Calculated properties

Q: What does WC give for TiO (P-62m)?
A: The N(E) within ~0.2 eV of E_F is 0.166 states/eV per atom.

Q: What does DFT (PBEsol) give for C2 Sr1 Ti2 (#139)?
A: The N(E) within ~0.2 eV of E_F is 0.439 states/eV per atom, the G_VRH is 22.53 GPa, the polycrystalline Young's modulus (Hill) is 61.20 GPa, the elastic stiffness coefficient c11 is 178.0 GPa, the elastic stiffness coefficient c12 is 46.11 GPa and the elastic stiffness coefficient c13 is 18.67 GPa.

Task: estimate the DFT (PBEsol) result for Ca1 Cu1 Ge1 Si2 (#107).
Answer: N(E) within ~0.2 eV of E_F 0.206 states/eV per atom, ħω_p (directional average) 5.526 eV, intraband plasma energy for polarisation parallel to the basal plane 6.516 eV, intraband plasma frequency ω_p (E ∥ c) 2.587 eV, direction-averaged ρλ 17.91 10⁻¹⁶ Ω m² and resistivity–mean free path product in the basal plane 13.37 10⁻¹⁶ Ω m²

Task: estimate the HSE06 hybrid DFT result for B2 Ni1 (#194).
Answer: N(E) within ~0.2 eV of E_F 0.306 states/eV per atom

Q: What does HSE06 hybrid DFT give for Cd1 In2 La1 Zn1 (#107)?
A: The N(E) within ~0.2 eV of E_F is 0.206 states/eV per atom.

Task: estimate the HSE06 hybrid DFT result for Al1 V2 (#139).
Answer: N(E) within ~0.2 eV of E_F 0.492 states/eV per atom, average v_F 4.589 10⁵ m/s, G_VRH 104.2 GPa, polycrystalline Young's modulus (Hill) 258.5 GPa, elastic stiffness coefficient c11 277.8 GPa and elastic stiffness coefficient c12 145.9 GPa

Q: What does r2SCAN meta-GGA give for Mo1 Nb2 Zr1 (#123)?
A: The N(E) within ~0.2 eV of E_F is 1.161 states/eV per atom, the average v_F is 4.332 10⁵ m/s, the ħω_p (directional average) is 6.069 eV, the intraband plasma energy for polarisation parallel to the basal plane is 6.332 eV, the intraband plasma frequency ω_p (E ∥ c) is 5.504 eV and the direction-averaged ρλ is 7.100 10⁻¹⁶ Ω m².

Q: What does LDA+SOC give for In1 La1 Pd1 Sr1 (#216)?
A: The N(E) within ~0.2 eV of E_F is 0.806 states/eV per atom and the average v_F is 3.683 10⁵ m/s.

Task: estimate the r2SCAN meta-GGA result for Al3 Cu1 Zn2 (#164).
Answer: N(E) within ~0.2 eV of E_F 0.363 states/eV per atom

Task: estimate the HSE06 hybrid DFT result for Ru2Ni (P-62m).
Answer: N(E) within ~0.2 eV of E_F 0.856 states/eV per atom

Q: What does BEEF-vdW give for Au3 Sr1 (#166) (on the lattice of SrZn3)?
A: The N(E) within ~0.2 eV of E_F is 0.225 states/eV per atom and the average v_F is 8.063 10⁵ m/s.

Q: What does HSE06 hybrid DFT give for Al2 N1 Ti6 (#164)?
A: The N(E) within ~0.2 eV of E_F is 0.675 states/eV per atom.

Task: estimate the DFT-LDA result for D022 NbNi3 (+2% uniaxial strain along [001]).
Answer: N(E) within ~0.2 eV of E_F 0.407 states/eV per atom, average v_F 4.140 10⁵ m/s, strain energy 3.224 meV per atom and uniaxial stress (+ tensile, − compressive) 4.645 GPa

Task: estimate the WC result for D022 VNi3 (I4/mmm) (+1.6% uniaxial strain along [001]).
Answer: N(E) within ~0.2 eV of E_F 0.689 states/eV per atom and average v_F 2.704 10⁵ m/s

Task: estimate the r2SCAN+SOC result for Ag1 Zn2 Zr1 (#225).
Answer: N(E) within ~0.2 eV of E_F 0.426 states/eV per atom and average v_F 5.421 10⁵ m/s

Task: estimate the WC result for Ga1 Pt1 Ti6 (#200).
Answer: N(E) within ~0.2 eV of E_F 1.309 states/eV per atom

Q: What does BEEF-vdW give for AgZn5 (P-62m)?
A: The N(E) within ~0.2 eV of E_F is 0.213 states/eV per atom.

Task: estimate the HSEsol result for Pd1 Pt1 Ta2 (#65) (+0.5% biaxial strain in the (001) plane).
Answer: N(E) within ~0.2 eV of E_F 0.463 states/eV per atom, average v_F 6.829 10⁵ m/s, strain energy 1.251 meV per atom and mean in-plane normal stress in the tension-positive convention 2.757 GPa

Q: What does r2SCAN+SOC give for Mg2 Pt1 Sr1 Zn1 (#107)?
A: The N(E) within ~0.2 eV of E_F is 0.446 states/eV per atom.

Q: What does rVV10 give for Hf1 S3 Se3 V2 (#156)?
A: The N(E) within ~0.2 eV of E_F is 0.463 states/eV per atom, the spin polarisation near the Fermi level is 79.61 %, the G_VRH is 21.73 GPa, the polycrystalline Young's modulus (Hill) is 55.08 GPa, the elastic stiffness coefficient c11 is 106.9 GPa and the elastic stiffness coefficient c12 is 35.44 GPa.

Task: estimate the PBEsol+SOC result for TaW2MoP4 (P-6m2).
Answer: N(E) within ~0.2 eV of E_F 0.417 states/eV per atom

Q: What does DFT-LDA give for Mg4InSn (P4/mmm)?
A: The N(E) within ~0.2 eV of E_F is 0.311 states/eV per atom.

Task: estimate the HSEsol result for CdI2-type ZrTe2 (+2% uniaxial strain along [11-20]).
Answer: N(E) within ~0.2 eV of E_F 0.132 states/eV per atom

Q: What does rMS-RPBEl give for CaYB2O6 (R-3) (remark: doubtful: the average over energy may be far from the value at the Fermi level itself, and can even change the other way)?
A: The N(E) within ~0.2 eV of E_F is 0.727 states/eV per atom.